First-principles data

With optB86b-vdW, we obtain for K2Li8TaNbO10 (P1) (+0.8% biaxial strain in the (010) plane) a harmonic mean of the directional hole effective masses of 2.215 m_0.
Calculations on pyrite-type SiO$_2$ (at a pressure of 8 GPa) with optB88-vdW yield a harmonic mean of the directional hole effective masses of 1.329 m_0.
With LDA, we obtain for shcherbinaite (V$_2$O$_5$) ((100) biaxial strain, ε = +1.5%) (remark: doubtful: it relaxed to a cell whose proportions differ from the given one's by over 8%) a harmonic mean of the directional hole effective masses of 1.892 m_0, a strain energy of 2.519 meV per atom and an average in-plane stress (tensile positive) of 2.439 GPa.
With r2SCAN+D4, we obtain for ordered In$_{0.5}$Ga$_{0.5}$P (R3m, No. 160) ((0001) biaxial strain, ε = +2%) a harmonic mean of the directional hole effective masses of 0.241 m_0.
With r2SCAN, we obtain for ordered Ge$_{0.5}$Si$_{0.5}$O$_2$ (P321, No. 150) (under biaxial strain of -2.4% in the (0001) plane, other dimensions fixed) a harmonic mean of the directional hole effective masses of 2.118 m_0, a strain energy of 5.905 meV per atom and an average in-plane stress (tensile positive) of -2.057 GPa.
With r2SCAN+rVV10, we obtain for ordered W$_{0.5}$Mo$_{0.5}$S$_2$ (R3m, No. 160) ([11$\bar{2}$0] axis strained uniaxially by +3%) a harmonic mean of the directional hole effective masses of 0.579 m_0.
Calculations on ordered GaP$_{0.5}$As$_{0.5}$ (P$\bar{4}$m2, No. 115) (under biaxial strain of +1% in the (100) plane, other dimensions fixed) with PW91 yield a harmonic mean of the directional hole effective masses of 0.089 m_0, a strain energy of 2.573 meV per atom and an average in-plane stress (tensile positive) of 1.639 GPa.
With PBE+D3, we obtain for Mg2 N4 Si1 Sn1 (I$\bar{4}$, No. 82) (under biaxial strain of +2% in the (001) plane, other dimensions fixed) a harmonic mean of the directional hole effective masses of 1.048 m_0.